clean W(110), reaction [CH3S]* + HfCl4 → Cl* + [CH3S]HfCl3 at a full inhibitor layer of methanethiol (bound by MeSH → CH3S* + ½ H2; 8.1 per nm²), less one molecule per cell,, 1.48 nm² cell, gas at 10 Pa / transition-state theory on optB88-vdW//r²SCAN+rVV10 (remark: not checked against measurements; a lower path may exist; the reference layer relaxed to a lower form; with estimated vibrations) / Arrhenius activation energy of the surface reaction starting from the adsorbed state at 250 °C: 1.34 eV / log10(k/s⁻¹) from the adsorbed state at 250 °C: -1.6 / log10 of the reaction probability per surface collision at 250 °C: -14.1
w-GaN with Ca at 6.25% of the metal sites and charge-balancing vacancies at 2.08% of the N sites, stress-free, one quasi-random Ga45Ca3N47 cell / HSE06 (remark: not checked against measurements) / κ$_{⊥}$ (static, perpendicular to c, fixed strain): 9.66 / static relative permittivity ε$_{r}$ along c at constant strain: 10.86
F substitutional at the Se site of freestanding single-layer 1T-HfSe$_{2}$ / dielectric-dependent range-separated hybrid r²SCAN (remark: a shallow level, mostly set by the cell's size; depends on the cell's size; such values missed their lab check) / trap level E$_{t}$ − E$_{v}$ (0/1+): 1.52 eV / donor ionization energy (0/1+): 0.54 eV / charge-state transition energy E(+1/0) on the absolute vacuum scale: -4.98 eV
surface reaction CO(ads) → C(ads) + O(ads) on Ru(0001) with CO preadsorbed at a coverage of 5.9 nm⁻², 1.02 nm² cell / harmonic transition-state theory on rev-vdW-DF2 (remark: this method missed its lab check on clean surfaces' barriers) / log10 k$_{fwd}$ (s⁻¹) at 200 °C: -8.8 / log10 k$_{fwd}$ (s⁻¹) at 300 °C: -5.2 / log10 k$_{fwd}$ (s⁻¹) at 400 °C: -2.6 / log₁₀(k_−1/s⁻¹), reverse step, per site with θ = 1 for each reacting adsorbate, T = 300 °C: -4.8
Al in Fm-3m, cubic, under a constant hydrostatic tension of 2 GPa, in tension along [111], other stresses relaxed, stress and strain counted from the hydrostatic state / r2SCAN (remark: past the first instability in r2SCAN) / effective elastic modulus of the slowest sound wave at tensile strain ε = 17.5%: 5.4 GPa
regular Zn-O bond near the a-HfO$_{2}$/a-InGaZn$_{4}$O$_{7}$ interface, 0.2 Å into the amorphous HfO2 from interface 1, total charge 0, reaction: Zn-O + H2 → Zn-H + H-O / HISS (remark: one path at one site in one model; an end point may not be fully relaxed; the reactants have a lower arrangement; not checked against measurements) / E$_{IS}$ − E(site⁰) − E(H$_{2}$, gas): 1.94 eV
Ni2Si in Pnma, 0.2 at.% excess Si / r²SCAN + dilute-defect thermodynamics (remark: this method missed its lab check on diffusion in compounds; a lower path may exist) / total effective activation energy along b for diffusion by vacancy pairs (divacancies) at 300 °C, formation plus migration: 3.67 eV
amorphous SiO$_{2}$ with 4.1×10¹⁴ OH/cm², reaction O-H* + MoO2Cl2 → O-MoO2Cl* + HCl at a full inhibitor layer of HCOOH (bound by HCOOH + OH* → CHO2* + H2O; 4.1 per nm²), less one molecule per cell,, 1.45 nm² cell / r²SCAN+rVV10 (remark: one patch of a glass that a learned potential made; the slab has a lower form) / Bader net atomic charge of the reacting O at the saddle point: -1.45 e / Bader net atomic charge of the reacting H at the saddle point: 0.50 e / Bader net atomic charge of the reacting Mo at the saddle point: 2.60 e / Bader net atomic charge of the reacting Cl at the saddle point: -0.52 e